DFT results

formula, space group, system, functional, remark, result
GaN (gallium nitride), "F-43m, No. 216", "(110) APB, after sliding sideways from the ideal structure", r2SCAN, -, expansion normal to the fault 0.08 Å
Si substituted for Co at the Σ3 (112)[1-10] STGB in cubic fluorite-type CoSi2, -, one antisite atom per 1.04 nm², RPBE, not checked against measurements, segregation energy from a substitutional site in bulk CoSi2 (negative if bound) (most stable site) -0.46 eV
4H-SiC, P63mc, "P on Si's site next to interstitial F, 4H polytype, charge 0, on the Si site with 4 C at 1.88 to 1.89 Å, atom: P with 4 C at 1.82 to 1.85 Å, part of the defect", PBEsol ΔSCF on r²SCAN geometries, "such values missed their lab check, which had only other elements", core-level P 2p binding-energy shift (relative to P on Si's site at charge +1) -0.42 eV
cassiterite (tin dioxide), -, "H_i–V_O center, in its lowest form at each charge", HSE06, the pair may not be bound; not checked against measurements, "change in formation energy at a hydrostatic volume change of -1.5% (charge +3, Fermi level at the valence band top) 69 meV; change in formation energy at a hydrostatic volume change of +1.5% (charge +3, Fermi level at the valence band top) -85 meV; change in formation energy at -2% biaxial strain in the (001) plane (charge +3, Fermi level at the valence band top) -60 meV; change in formation energy at +2% biaxial strain in the (001) plane (charge +3, Fermi level at the valence band top) -83 meV; change in formation energy at -1% strain under uniaxial stress along [100] in the most favourable orientation (charge +3, Fermi level at the valence band top) -34 meV; change in formation energy at +1% strain under uniaxial stress along [100] in the most favourable orientation (charge +3, Fermi level at the valence band top) -35 meV"
amorphous Al2O3 with 7.2 × 10¹⁴ F atoms/cm², -, "reaction F* + HfCl4 → Cl* + HfFCl3, 1.11 nm² cell, gas at 10 Pa", transition-state theory on r²SCAN+rVV10, this method missed its lab check on sticking probabilities; a higher saddle may lie on the way; a lower path may exist; includes a rearrangement of the surface; one patch of a glass that a learned potential made; other bonds change too; the saddle may be that of another motion; the slab has a lower form; with estimated vibrations, "log10 of the net rate per site in s⁻¹, ignoring competing reactions (150 °C) 0.7; log10 of the net rate per site in s⁻¹, ignoring competing reactions (250 °C) 3.5; log10 of the net rate per site in s⁻¹, ignoring competing reactions (350 °C) 3.5; log10 of the net rate per site in s⁻¹, ignoring competing reactions (450 °C) 3.1"
clean monoclinic ZrO2(-111), -, "ordered monolayer of the phosphonic acid C18H39O3P (R-PO(OH)2 → RPO3H* + H*, R = octadecyl, H* on a surface anion), 2.25 molecules per nm², 1 per cell", rev-vdW-DF2, "not checked against measurements; protons moved, so the layer isn't quite the equation's product", "reaction energy per molecule (from the uncoated surface and the gas, negative if favourable) -4.70 eV; reaction energy per area (from the uncoated surface and the gas, negative if favourable) -10.6 eV/nm²"
breakdown of CCCHCHCCC already adsorbed on molybdenum (110) into CCHCHCC* and C2*, -, -, optB88-vdW//rev-vdW-DF2, the same calculation in rev-vdW-DF2 missed its lab check; the saddle has no imaginary mode on a rigid slab, activation barrier from the adsorbed reactant 1.03 eV
pair of neutral Fe and Se atoms in vacuum, -, "lowest electronic state found, spin-unrestricted", scalar-relativistic MP2, "less sure, as one determinant describes the pair poorly; unlike r2SCAN's", net number of unpaired spins (1 Å apart) 0.00
an O vacancy with added F near the interface of amorphous HfO2 on amorphous In3GaZn2O8, -, 0.1 Å into the amorphous HfO2 from interface 1, r2SCAN, one site in one model; a lower structure may be missing; not checked against measurements, binding energy (positive if bound) relative to interstitial F 5.7 Å into the amorphous HfO2 (Fermi level at the VBM of amorphous In3GaZn2O8) 0.30 eV; binding energy (positive if bound) relative to interstitial F 5.7 Å into the amorphous HfO2 (Fermi level at mid-gap of amorphous In3GaZn2O8) 0.30 eV; binding energy (positive if bound) relative to interstitial F 5.7 Å into the amorphous HfO2 (Fermi level at the CBM of amorphous In3GaZn2O8) 0.30 eV
"hydroxyl-terminated m-HfO2 (-111), 2.3 terminal plus 2.3 bridging OH per nm², at a HF coverage of 1.5 per nm²", -, "removal of one surface atom as H2O(g), 1.31 nm² cell", HSE06//r²SCAN+rVV10, not checked against measurements; an upper bound, "removal energy (at the easiest site found, with any ligands taken from the surface) 0.98 eV"
"amorphous multicomponent oxide with In, Ga and Zn cations in a mole ratio of 3:1:1", -, "O atom (bonded to 1 In and 3 Zn; 3.60 Å from the defect) at an O vacancy holding one H (charge -1; as H on metal; the missing O was bonded to 2 In and 2 Zn; nearest metals Ga at 1.6 Å, In at 1.6 Å, Zn at 2.1 Å, Ga at 3.2 Å and Zn at 3.4 Å)", HSE06 on r²SCAN geometries, "such values missed their lab check; a learned potential made the glass; it may ionize in a larger cell; metals trap two of the electrons, and in HSE06 such forms are almost never as stable as charge +1; the sign means little, as η is near 1", quadrupole coupling C_Q of ¹⁷O -0.92 MHz
single Mo atom on freestanding 1T-SnS2 monolayer with two S vacancies at nearest sites on opposite faces, -, -, HSE06+rVV10 on r²SCAN+rVV10 geometries, not checked against measurements, barrier to pass through the sheet from where it lands 2.09 eV
"the aqueous conversion of [Cu(C3H2O4)(OH)]²⁻ (T-shaped, singlet, ligand bound by 2 carboxyl O) to [Cu(C3H2O4)(OH)]²⁻ (linear, singlet, ligand bound by 1 carboxyl O)", -, "ligand, in any protonation state: malonate", r²SCAN-D4/SMD//B3LYP-D4 with no outer waters, not checked against measurements, standard Gibbs energy change at 25 °C -7.9 kJ/mol
alpha-quartz SiO2, P3221, "Fe migration by the interstitial mechanism, path: the lowest for long-range travel along one line, charge +2", DD-r²SCAN, the supercell may bias an open shell's anisotropy; not checked against measurements, lowest principal value of the saddle's elastic dipole less the ground state's orientation average (positive if it expands the crystal) -2.8 eV; middle principal value of the saddle's elastic dipole less the ground state's orientation average (positive if it expands the crystal) 0.9 eV; highest principal value of the saddle's elastic dipole less the ground state's orientation average (positive if it expands the crystal) 1.9 eV
gas-phase reaction Zn(nPr)Cl → ZnHCl + propene, -, -, PBE0-D3(BJ), -, magnitude of the transition state's imaginary frequency 817 cm-1; C-H distance in the transition state (breaking bond) 1.682 Å; Zn-C distance in the transition state (breaking bond) 2.053 Å; Zn-H distance in the transition state (forming bond) 1.665 Å
amorphous InGaZnO4 of low density (5.24 g/cm³), -, "In atom (neighbours O at 2.05, 2.07, 2.11, 2.15 and 2.17 Å; nearest metal Zn at 3.05 Å; 3.72 Å from the defect) at interstitial H (charge 0; as H on metal; nearest metals Zn at 1.8 Å, In at 2.7 Å, In at 3.0 Å, Zn at 3.4 Å and Zn at 3.5 Å)", LAK on r²SCAN geometries, a learned potential made the glass; the isotropic part lacks core polarization; this form is never the stable one in HSE06, isotropic ¹¹⁵In hyperfine coupling -40.8 MHz; principal ¹¹⁵In hyperfine value (smallest in size) -40.1 MHz; principal ¹¹⁵In hyperfine value (middle in size) -40.6 MHz; principal ¹¹⁵In hyperfine value (largest in size) -41.8 MHz